Crystal & Space group & Functional & Result & experiment \\
\hline
layered perovskite Sr2RuO4 & I4/mmm & rev-vdW-DF2 & heat of formation -2.30 eV/atom & - \\
LiYF4 & I41/a & SCAN & unit-cell edge length a 5.149 Å; lattice parameter c 10.706 Å & a = 5.175, c = 10.74 Å (scheelite type) \\